W_2 on a bare (110)-oriented rutile TiO2 substrate by r2SCAN+rVV10 (remark: depends on the slab's thickness; this method missed its lab check; reactions weren't searched for, so a lower one may exist) => energy of the surface-bond-breaking configuration relative to the lowest-energy intact configuration -0.63 eV
Mo_3 cluster on TiN(111) with NH at 100% of the next-layer N sites by r2SCAN+rVV10 (remark: an idealized termination; this method missed its lab check; reactions weren't searched for, so a lower one may exist) => energy of the surface-bond-breaking configuration relative to the lowest-energy intact configuration -3.78 eV
a 3-atom Pd cluster on bare Si(100), with buckled dimers (p(2×2)) by r2SCAN+rVV10 (remark: this method missed its lab check; reactions weren't searched for, so a lower one may exist) => energy of the surface-bond-breaking configuration relative to the lowest-energy intact configuration -0.70 eV
cluster of 6 titanium atoms on a silanized, (101)-oriented α-cristobalite SiO2 substrate with 2.4 trimethylsilyloxy and 2.4 OH groups per square nanometre by r2SCAN+rVV10 (remark: this method missed its lab check; reactions weren't searched for, so a lower one may exist) => energy of the surface-bond-breaking configuration relative to the lowest-energy intact configuration -9.10 eV
5-atom Mn cluster on the bare RuO2(110) surface by PBEsol (remark: the slab's magnetism may be an artefact; the same calculation in r2SCAN+rVV10 missed its lab check; reactions weren't searched for, so a lower one may exist) => energy of the surface-bond-breaking configuration relative to the lowest-energy intact configuration -0.78 eV
Ru_3 cluster on the hydroxylated (-111) surface of monoclinic HfO2 with 2.3 nm⁻² terminal OH and 2.3 nm⁻² bridging OH by r2SCAN+rVV10 (remark: this method missed its lab check; reactions weren't searched for, so a lower one may exist) => energy of the surface-bond-breaking configuration relative to the lowest-energy intact configuration -0.22 eV
3-atom nickel cluster supported on the bare (10-10) surface of wurtzite ZnO by r2SCAN+rVV10 (remark: this method missed its lab check; reactions weren't searched for, so a lower one may exist) => energy of the surface-bond-breaking configuration relative to the lowest-energy intact configuration -0.38 eV